Calculations on the aqueous cleavage of the Si-Si bond of SiH-Si at a corner of a ten-atom cage cut from silicon and capped with H, as on a (111) face (a cluster model of silicon) by F⁻ (3 further explicit waters, etchant at 1 mol/L, associative path) with ωB97M-V/SMD//B3LYP-D4 (remark: this method missed its lab check) yield a maximum Gibbs energy rise from the reactants or any minimum to a later transition state at 25 °C of 103.5 kJ mol⁻¹, a log10 of the pseudo-first-order Eyring rate constant per bond in s⁻¹ at 25 °C and 1 mol/L etchant of -5.3 and a log k2 (Eyring, per bond, k2 in M⁻¹ s⁻¹, 25 °C, infinite dilution) of -5.3.